CaFe2O4 (calcium ferrite) (Cmcm, orthorhombic); r2SCAN+U; formation energy -2.17 eV per atom; vs measured: CaFe2O4 (Pnma): formation enthalpy = -1476.5 kJ/mol (298 K)
LaPt4Si (lanthanum platinum silicide) (Cmmm, orthorhombic); r2SCAN meta-GGA; formation energy -0.98 eV per atom
LiCoFe4O8 (lithium cobalt iron oxide) (F-43m, cubic); r2SCAN+U; formation energy -1.62 eV per atom
LiTl2IrF6 (lithium thallium iridium fluoride) (P-3m1, trigonal); r2SCAN meta-GGA; formation energy -2.05 eV per atom
Rb2OsO4 (rubidium osmium oxide) (P63/mcm, hexagonal); r2SCAN meta-GGA; formation energy -1.51 eV per atom
HfNi2B2C (I4/mmm); r2SCAN meta-GGA; formation energy -0.44 eV per atom
YZn3P3 (yttrium zinc phosphide) (P63/mmc, hexagonal); HSE06 hybrid DFT; formation energy -0.74 eV per atom
MnVO4 (P-1); r2SCAN+rVV10; formation energy -2.38 eV per atom
Tl2Ag2HfSe4 (thallium silver hafnium selenide) (P42/nnm, tetragonal); r2SCAN+rVV10; formation energy -0.68 eV per atom
CNSBr (P21); r2SCAN+D4; formation energy 0.42 eV per atom
Ti2SnB (titanium tin boride) (R-3m, rhombohedral); r2SCAN meta-GGA; formation energy -0.56 eV per atom
CoV2O6 (cobalt metavanadate) (C2/c, monoclinic); r2SCAN+U; formation energy -2.05 eV per atom